r²SCAN run on wurtzite GaN (space group P63mc), interstitial O, charge 0 finished: Bader charge of one N atom 4.5 Å from the defect center = -1.63 e
r2SCAN on r2SCAN+rVV10 geometries run on β-Si₃N₄ (0001) with surface densities of 6.0 nm⁻² for NH₂ and 6.0 nm⁻² for NH, surface N atom (bonded to 2 Si, and to Si of the adsorbate; 1.3 Å below the adsorbate-free surface's top heavy atom) beside the adsorbed product of the step N-H* + N-SiH(NMe2)2* → (N)2SiH(NMe2)* + HNMe2 (earlier: SiH(NMe2)3 binds at N-H and loses NMe2 as HNMe2), 0.67 nm⁻² coverage (remark: the product may have lower forms) finished: ground-state partial charge on N from Bader analysis = -2.31 e, final-state partial charge on N from Bader analysis, including the charge of the core hole = -1.73 e
r2SCAN on r2SCAN+rVV10 geometries run on amorphous SiO₂ with a surface OH density of 4.1 nm⁻², N atom (in C8H25MoN4; bonded to H, 2 C and Mo) of reacted Mo(NMe2)4 (turned into C8H25MoN4 (with H from the slab, on O)), 0.69 nm⁻² coverage (remark: one small patch, and a learned potential made the glass; the surface is metastable, as it has a lower form; other products may be lower) finished: ground-state partial charge on N from Bader analysis = -1.17 e, final-state partial charge on N from Bader analysis, including the charge of the core hole = -1.18 e, screening electrons gained by the adsorbate with the core hole (Bader count, which overstates charge transfer) = 0.06